Compound  Space group  System  Method  Result  experimental value
LuMgNO  P4/mmm  -  hybrid DFT (HSE06)  calculated Eg (direct) 2.093 eV  -
ordered Ge0.125Si0.875  R3m  -  hybrid DFT (HSE06)  calculated Eg (direct) 1.987 eV  -
Mg2Cd2Zn2SO5  C2  -  hybrid DFT (HSE06)  calculated Eg (direct) 1.930 eV  -
hexagonal La2O3  -  under +5.4% shear between [1-100] and [0001]  SCAN  calculated Eg (direct) 4.340 eV  La2O3 (C-form, Ia-3): optical gap 5.6 eV (film, onset of strong absorption, UV absorption edge)
RbKCl2  Fm-3m  -  DFT (PBEsol)  calculated Eg (direct) 5.072 eV  -
BeZn3S4  R3m  +2.4% [1-100] uniaxial strain, lateral dimensions fixed  DFT (r2SCAN)  calculated Eg (direct) 3.022 eV  -
Na2HgTe2  I4/mmm  -  evGW0@r2SCAN  calculated Eg (direct) 3.018 eV; median ħω of optical transitions 6.175 eV  -
RbAg2H2F  I4/mmm  using the RbK2H2F cell parameters  rSCAN  calculated Eg (direct) 1.963 eV  -
scheelite-type ZrGeO4  -  (001) in-plane biaxial strain of -1.5%  hybrid DFT (HSE06)  calculated Eg (direct) 6.233 eV; E(ε) − E(0) 7.334 meV/atom; ⟨σ∥⟩ (tension positive) -7.651 GPa  -
GeSi2  Imma  -1% biaxial strain in the (001) plane  DFT (r2SCAN)  calculated Eg (direct) 1.193 eV  -
Li2InGaSe4  I-4  -  DD-r2SCANH  calculated Eg (direct) 3.427 eV  -
TlGa3Al2P6  P3m1  -  r2SCAN+rVV10  calculated Eg (direct) 0.896 eV  -